BrO<sub>2</sub>Ta (P4/mmm, no. 123) by r²SCAN → E<sub>f</sub> -2.5 eV atom⁻¹
NNbNi<sub>2</sub>Zr<sub>3</sub> (Fd-3m, no. 227) by r²SCAN → E<sub>f</sub> -0.8 eV atom⁻¹
F<sub>5</sub>Fe<sub>2</sub> (P-1, no. 2) by r2SCAN+U → E<sub>f</sub> -2.5 eV atom⁻¹
Ba<sub>3</sub>Ge<sub>2</sub>La<sub>2</sub>Se<sub>4</sub> (R-3m, no. 166) by r2SCAN+rVV10 → E<sub>f</sub> -1.9 eV atom⁻¹